DFT results

crystal, symmetry, theory, minimum direct gap minus fundamental gap from HSE06 with spin-orbit coupling [eV], Eg(HSE06) − Eg(HSE06+SOC) [eV]
CsPbO2, C2, HSE06 with spin-orbit coupling, 0.13, 0.03
AlBiLuTe₃, #164, HSE06 with spin-orbit coupling, 0.09, 0.37